DFT results

tetragonal W₅TiAl₂ (P4̄m2) by r²SCAN -> heat of formation -0.14 eV per atom
SrCdIn (Imm2) by N12 -> volume 28.5 Å^3/atom
tetragonal CuIn₄AlTe₈ (P4̄2m) by GGA-PBEsol -> heat of formation -0.27 eV per atom
Au2Br3Cl (Pm) by rVV10 -> volume 28.4 Å^3/atom
BaCaCu (I4mm) by PBEsol+SOC (remark: doubtful: it includes the strain energy of another functional's geometry) -> heat of formation 0.04 eV per atom
cubic Ba₃GeN (Pm3̄m) by GGA-PBEsol -> bulk elastic modulus 38 GPa
Mg2Si2PSbAs2 (C2) by OFR2 -> average electron effective mass 0.29 m0
tetragonal Pt₂Cu₂InSn (I4mm) by HSE (remark: without LO-TO splitting) -> highest optical phonon frequency at Γ 200 1/cm